According to MACE-MPA-0 (machine-learned potential), CoIrNi<sub>2</sub>Si<sub>8</sub> in #166 has a G<sub>VRH</sub> of 47.61 GPa, a Hill-averaged Young's modulus of 131.0 GPa, an elastic stiffness constant C<sub>11</sub> of 229.2 GPa, an elastic stiffness constant C<sub>12</sub> of 137.2 GPa, an elastic stiffness constant C<sub>13</sub> of 145.4 GPa and an elastic stiffness constant C<sub>33</sub> of 276.9 GPa.
At the MACE-MPA-0 (machine-learned potential) level, TiNiSi in #129 shows a G<sub>VRH</sub> of 73.48 GPa, a Hill-averaged Young's modulus of 191.3 GPa, an elastic stiffness constant C<sub>11</sub> of 204.8 GPa, an elastic stiffness constant C<sub>12</sub> of 120.2 GPa, an elastic stiffness constant C<sub>13</sub> of 135.4 GPa and an elastic stiffness constant C<sub>33</sub> of 280.1 GPa.